First-principles data

Q: What does PBE with spin-orbit coupling, by independent particles and with the shift to HSE06's gap give for Cs2BiReO6 [No. 160] (gap: HSE06, wavelength: 589, thickness: 500)?
A: The IPA optical dielectric constant including spin-orbit interaction is 3.71.

Task: estimate the r2SCAN+rVV10 result for Li2VO2N [No. 20].
Answer: formation energy -2.04 eV per atom

Q: What does DFT-r2SCAN give for CsI2Br [No. 160]?
A: The ρ_calc is 4.30 g/cm3, the energy relative to competing phases is 37 meV atom⁻¹ and the crystal binding energy relative to isolated atoms is 2.15 eV per atom.

Task: estimate the r2SCAN+rVV10 result for SbOCl [No. 62].
Answer: formation energy -1.30 eV per atom
Experiment gives SbOCl (monoclinic, P21/c) a formation enthalpy of -374 kJ/mol, or -1.29 eV/atom.

Q: What does DFT-r2SCAN give for CaPb2AuO6 [No. 65]?
A: The ρ_calc is 8.43 g/cm3, the energy relative to competing phases is 21 meV atom⁻¹, the crystal binding energy relative to isolated atoms is 4.14 eV per atom and the density of states at the Fermi level is 0.14 per eV per atom.

Task: estimate the r2SCAN+rVV10 result for TlInCl2 [No. 11].
Answer: volume 28.9 Å³/atom

Q: What does a constant relaxation time in r2SCAN with spin-orbit coupling give for SrCaSn [No. 62] (temperature: 600)?
A: The thermopower of the undoped material at 600 K is -247 uV/K.

Task: estimate the r2SCAN+rVV10 result for In3ICl2 [No. 63].
Answer: electron density-of-states effective mass 0.64 m_e, minimum directional electron effective mass 0.36 m_e, maximum directional electron effective mass 1.08 m_e, CB to CB+1 separation ΔE at the CBM k-point 0.67 eV, m*_DOS,h 0.67 m_e and lowest hole effective mass in any crystal direction 0.18 m_e

Task: estimate the DFT-r2SCAN result for MoCoB4 [Pmma].
Answer: volume 8.6 Å³/atom

Task: estimate the DFT-PBEsol result for LuPtZn [Pnma] (wavelength: 633, thickness: 10).
Answer: minimum plasma frequency over polarization directions 3.16 eV, ratio of the two largest principal plasma energies (smaller/larger) 0.88, power reflection coefficient at 633 nm 55 %, negative of the ratio of the real to the imaginary part of the permittivity at 633 nm 0.22, L* 78 and colour coordinate a* 0.00

Task: estimate the r2SCAN+rVV10 result for γ-Be2(BO3)F.
Answer: ρ_calc 2.26 g/cm3 and crystal binding energy relative to isolated atoms 6.39 eV per atom

Task: estimate the Boltzmann equation in r2SCAN+rVV10 result for KCl.
Answer: isotropically averaged lattice contribution to the thermal conductivity at 300 K (vdW-corrected r2SCAN) 6.90 W/m·K, minimum over directions of the lattice thermal conductivity κ_l at 300 K from r2SCAN Boltzmann transport 6.90 W/m·K, wave-like tunneling fraction of the lattice thermal conductivity at 300 K from the Boltzmann transport equation with r2SCAN 2 %, r2SCAN Boltzmann-equation mean phonon linewidth relative to frequency at 300 K 2.9 % and κ_L anisotropy (max/min) at 300 K from the r²SCAN phonon BTE 1.00
As measured, it has a thermal conductivity of 7 W/(m K) (273 K).

Q: What does DFT-r2SCAN give for B2 TiOs [No. 221]?
A: The magnetization M is 0.00 μB/atom.

Task: estimate the DFT-r2SCAN result for Ta2O4ICl [Amm2].
Answer: volume 18.0 Å³/atom

Q: What does DFT-r2SCAN give for NaYNi2O4 [No. 123]?
A: The magnetization M is 0.00 μB/atom.

Task: estimate the DFT-PBEsol result for Lu2NiPd [No. 51].
Answer: formation energy -0.67 eV per atom